Crystal  Symmetry  System  Theory  Remark  Result
ordered AlP₀.₆As₀.₂Sb₀.₂  R3m, no. 160  -  GGA-PBEsol  without LO-TO splitting  highest Γ-point phonon frequency 443 1/cm
Cu₃Co₄Ti  I4/mmm, no. 139  -  PET-OMat-S (machine-learned potential)  without LO-TO splitting  highest Γ-point phonon frequency 291 1/cm
FrAuSe  Cmcm  -  GGA-PBEsol  doubtful  low-frequency dielectric constant 8.9
Zn₆SSeTe₄  P3m1, no. 156  -  r²SCAN  -  reciprocal of the direction-averaged inverse hole effective mass 0.306 m0
LaAlSi2  P-3m1  -  HSE  -  D(E) averaged from about 0.2 eV below to about 0.2 eV above EF 0.271 states/eV per atom
Li2ZrGeN2O2  Pmm2  -  TASK  -  me* 0.38 m0
GeHgSeTe  P-6m2  -  optB88-vdW  without LO-TO splitting  highest Γ-point phonon frequency 156 1/cm
ordered Cd₀.₂₅Zn₀.₇₅Se₀.₂₅Te₀.₇₅  R3m, no. 160  at 2 GPa  r²SCAN  without LO-TO splitting  highest Γ-point phonon frequency 228 1/cm
Au4SnSb  P4/mmm  -  MS-PBEl  -  calculated band gap 0.00 eV
Ti₂TaHfN₄  Cmmm, no. 65  -  TM  -  V/N 10.3 Å³/atom
ordered AlSiTe₀.₂₅S₀.₇₅  Pm, no. 6  -  rVV10  -  reciprocal of the direction-averaged inverse hole effective mass 0.456 m0; isotropic shear modulus μ (Hill approximation) 21.25 GPa; VRH-averaged elastic modulus E 53.73 GPa; highest zone-center phonon frequency of the computed cell 488.8 1/cm; ΔH_mix relative to AlSiTe (R3̄m) and AlSiS (R3̄m) 11.24 meV per atom; Voigt-Reuss-Hill Poisson ratio ν_VRH 0.265
Zn₃MnN  P4/mmm, no. 123  -  PBEsol+DMFT  -  maximum dynamically screened moment of a d shell in the paramagnetic state 2.833 Bohr magnetons; maximum instantaneous local moment of a d shell 3.123 Bohr magnetons
ordered Cs₂AuSb₀.₅P₀.₅  Amm2, no. 38  -  DFT-LDA  -  V/N 34.7 Å³/atom
NaLi2BN2  I4/mmm  -  GGA-PBEsol  doubtful: two programs disagree under PBEsol  lowest optical-branch frequency at the BZ center (negative for an imaginary mode) 78.95 1/cm
OsNbP  F4̄3m, no. 216  -  GGA-PBEsol  -  lowest optical-branch frequency at the BZ center (negative for an imaginary mode) 236.9 1/cm
TiPdAl  P63/mmc  -  EAM (force field)  -  lowest optical-branch frequency at the BZ center (negative for an imaginary mode) -31.52 1/cm